DFT results

At the PET-OMat-S (machine-learned potential) level, TiTaRu2 (space group P4/mmm) shows a mean atomic volume of 15.3 A^3/atom.

At the SevenNet-0 (machine-learned potential) level, MgScYO4 (space group Aem2) (at 3 GPa) shows a mean atomic volume of 12.0 A^3/atom.

At the SCAN level, Sr2ZrNbO6 (space group I4/m) (+2.4% biaxial strain in the (100) plane) shows a DOS within ~0.2 eV of EF of 0.262 states/eV per atom.

According to PBEsol, a free-standing 2D crystal of WMoS2Se2 (+1.5% biaxial strain in its plane) has an E(ε) − E(0) of 6.537 meV/atom and a mean in-plane stress (σxx + σyy)/2 (negative in compression) of 2.290 N/m.

According to r2SCAN+SOC, MgSn2ZnO4 (space group P4/nmm) has a mh* (harmonic average over directions) of 0.679 m_0.

At the LAK level, B2 CoGa (-4.5% biaxial strain in the (001) plane) shows a DOS within ~0.2 eV of EF of 0.524 states/eV per atom, an average band velocity magnitude at EF of 3.586 10⁵ m/s, an E(ε) − E(0) of 27.60 meV/atom and a mean in-plane normal stress in the tension-positive convention of -7.812 GPa.

According to PBEsol, a free-standing 2D crystal of TiSnS4 (+4.8% biaxial strain in its plane) has a calculated band gap Eg of 0.21 eV.

At the PBEsol level, inverse Heusler Mn2CoSi shows a DOS within ~0.2 eV of EF of 0.765 states/eV per atom, an average band velocity magnitude at EF of 1.345 10⁵ m/s, a spin polarisation of the electronic states near the Fermi level of 98.60 % and a maximum local spin moment of 2.501 Bohr magnetons.

At the HSE06 level, RbKPb2I6 (space group P4/mmm) shows a calculated minimum direct band gap of 1.849 eV.

According to SevenNet-l3i5 (machine-learned potential), NaMn2InS4 (space group I-42m) (remark: without LO-TO splitting) has an ω_max(Γ) of 294 cm-1.

At the WC level, YbSi (space group Cmcm) (+0.8% uniaxial strain along [100]) shows an average band velocity magnitude at EF of 0.694 10⁵ m/s.

According to GFN1-xTB (tight binding), NbW2MoSe8 (space group Pmm2) (-2% uniaxial strain along [001]) has an E(ε) − E(0) of 3.392 meV/atom and a σ (uniaxial, tension positive) of -2.951 GPa.